Computed values

We ran DFT-r2SCAN on the (310) surface of CaAlTiN3 (Cc) (remark: may be polar) and found that its surface energy per unit area is 1.9 J/m².
We ran r2SCAN+rVV10 on tetragonal Ag2Sn2Ge3P6 (I-42m) and found that its rigidity modulus is 33 GPa and its modulus of elasticity is 83 GPa.